compound, case, theory, remark, mean energy of the second-lowest majority-spin Ce f level in the conduction band (above the valence band edge) [eV], bottom of the second-lowest majority-spin Ce f level in the conduction band (above the valence band edge) [eV], top of the second-lowest majority-spin Ce f level in the conduction band (above the valence band edge) [eV], filling of the second-lowest majority-spin Ce f level in the conduction band [%], share on Ce of the second-lowest majority-spin Ce f level in the conduction band [%]
ZnO (P63mc) with Ce on 2.08% of the Zn sites (8.8×10²⁰ cm⁻³), "periodic array of neutral dopants, at the undoped r2SCAN lattice, site symmetry m, no spin-orbit coupling", r2SCAN meta-GGA, "not checked against measurements; another form is close in energy, and other methods may prefer it; the relaxation didn't fully converge", 3.28, 3.06, 3.47, 0.0, 81